Formula & Case & Method & Remark & Forward barrier [eV] & Reverse barrier [eV] & Reaction energy (final less initial state) [eV] \\
\hline
a Si dangling bond (backed by three C) near the interface of nitrided SiO2 on the polar faces of 4H-SiC & 0.7 Å into the 4H-SiC from interface 1, the Si face, (0001), of 4H-SiC against nitrided SiO2, total charge 0, reaction: Si• + H2O → Si-OH + H & LC-ωPBE & one path at one site in one model; the bonds that change differ from those named; not checked against measurements & 1.06 & 1.22 & -0.16 \\
Si dangling bond backed by two Si and one Ge near the SiO$_{2}$/Si$_{0.75}$Ge$_{0.25}$(110) interface, with the Si$_{0.75}$Ge$_{0.25}$ strained to Si & 0.8 Å into the Si0.75Ge0.25 from interface 2, total charge 0, reaction: Si• + H2 → Si-H + H & DFT (r2SCAN) & one path at one site in one model; the released atom ends up bonded, not free; the same calculation in HSE06 missed its lab check & 0.96 & 0.31 & 0.64 \\
dangling orbital on nitrogen bridging two Si atoms close to where nitrided SiO$_{2}$ meets the (001) face of silicon & 1.9 Å into the amorphous SiO2 from interface 2, total charge +1, reaction: N-H → bare N + H in a nearby bond & hybrid DFT (HSE06) & one path at one site in one model; a carrier stays in the bands, so the reacting atoms have another charge; not checked against measurements & 3.90 & 0.78 & 3.13 \\